Task: estimate the r²SCAN+rVV10 result for EtOH adsorbed on fluorinated bixbyite Y2O3(111), with 9.3 F per nm² (associative (non-dissociative) adsorption at 0.52 nm⁻²) (remark: one of several forms of this termination).
Answer: deformation energy of the surface 0.12 eV, deformation energy of the adsorbate 0.04 eV, interaction energy of the deformed adsorbate and surface -1.21 eV and nonlocal dispersion term of the adsorption energy -0.21 eV

Q: What does r²SCAN+rVV10 give for C2H4 adsorbate on a clean GaN(10-10) substrate (associative (non-dissociative) adsorption at 1.01 nm⁻²)?
A: The deformation energy of the surface is 0.84 eV, the deformation energy of the adsorbate is 2.30 eV, the interaction energy of the deformed adsorbate and surface is -4.90 eV, the nonlocal dispersion term of the adsorption energy is -0.22 eV, the zero-point energy change on adsorption is 0.11 eV and the highest harmonic wavenumber of the adsorbate is 3108 cm-1.

Q: What does r²SCAN+rVV10 give for NiCp2 adsorbed on bare monoclinic ZrO2(-111) (associative (non-dissociative) adsorption at 0.75 nm⁻²)?
A: The deformation energy of the surface is 0.16 eV, the deformation energy of the adsorbate is 0.03 eV, the interaction energy of the deformed adsorbate and surface is -1.21 eV and the nonlocal dispersion term of the adsorption energy is -0.51 eV.

Task: estimate the r²SCAN+rVV10 result for SiMe3(NHSiMe3) adsorbed on fluorinated rutile TiO2(110), with 5.2 terminal F and 5.2 bridging F per nm² (coverage 0.87 per nm², intact) (remark: the gap nearly closes, so it's sensitive to the cell and method; the surface is metastable, as it has a lower form; at best metastable, as a reacted form is lower in r2SCAN+rVV10).
Answer: deformation energy of the surface 0.09 eV, deformation energy of the adsorbate 0.06 eV, interaction energy of the deformed adsorbate and surface -0.88 eV and nonlocal dispersion term of the adsorption energy -0.48 eV

Task: estimate the r²SCAN+rVV10 result for XeF2 adsorbed on amorphous HfO2 with 6.7 F per nm² (coverage 0.84 per nm², intact) (remark: one small patch, and a learned potential made the glass; the surface is metastable, as it has a lower form; at best metastable, as a reacted form is lower in r2SCAN+rVV10).
Answer: deformation energy of the surface 0.18 eV, deformation energy of the adsorbate 0.10 eV, interaction energy of the deformed adsorbate and surface -1.40 eV, nonlocal dispersion term of the adsorption energy -0.19 eV, zero-point energy change on adsorption 0.03 eV and highest harmonic wavenumber of the adsorbate 566 cm-1

Task: estimate the r²SCAN+rVV10 result for hexafluoroacetylacetone (enol) adsorbed on β-Si3N4(0001) with 6.0 OH and 6.0 NH per nm² (associative (non-dissociative) adsorption at 0.67 nm⁻²) (remark: the surface is metastable, as it has a lower form).
Answer: deformation energy of the surface 0.08 eV, deformation energy of the adsorbate 0.09 eV, interaction energy of the deformed adsorbate and surface -0.94 eV and nonlocal dispersion term of the adsorption energy -0.40 eV

Task: estimate the r²SCAN+rVV10 result for C2H6 adsorbed on amorphous Al2O3 with 7.2 F per nm² (coverage 0.90 per nm², intact) (remark: one small patch, and a learned potential made the glass; the surface is metastable, as it has a lower form).
Answer: deformation energy of the surface 0.05 eV, deformation energy of the adsorbate 0.02 eV, interaction energy of the deformed adsorbate and surface -0.44 eV and nonlocal dispersion term of the adsorption energy -0.16 eV

Q: What does r²SCAN+rVV10 give for the Br adatom on H-terminated Si(111), each top Si atom bearing one H (coverage of 0.87 × 10¹⁴ cm⁻²)?
A: The deformation energy of the surface is 1.78 eV, the interaction energy of the deformed adsorbate and surface is -2.82 eV, the nonlocal dispersion term of the adsorption energy is -0.14 eV, the zero-point energy change on adsorption is 0.02 eV and the highest harmonic wavenumber of the adsorbate is 338 cm-1.

Task: estimate the r²SCAN+rVV10 result for PH3 adsorbate on a clean GaP(110) substrate (associative (non-dissociative) adsorption at 0.80 nm⁻²).
Answer: deformation energy of the surface 0.15 eV, deformation energy of the adsorbate 0.12 eV, interaction energy of the deformed adsorbate and surface -1.15 eV, nonlocal dispersion term of the adsorption energy -0.17 eV, zero-point energy change on adsorption 0.08 eV and highest harmonic wavenumber of the adsorbate 2479 cm-1

Q: What does r²SCAN+rVV10 give for adsorbed NO on a fluorinated wz-ZnO (10-10) surface carrying 11.9 F atoms per nm² (associative (non-dissociative) adsorption at 0.75 nm⁻²) (remark: the gap nearly closes, so it's sensitive to the cell and method; the surface is metastable, as it has a lower form)?
A: The deformation energy of the surface is 0.11 eV, the deformation energy of the adsorbate is 0.00 eV, the interaction energy of the deformed adsorbate and surface is -0.51 eV, the nonlocal dispersion term of the adsorption energy is -0.15 eV, the zero-point energy change on adsorption is 0.04 eV and the highest harmonic wavenumber of the adsorbate is 1865 cm-1.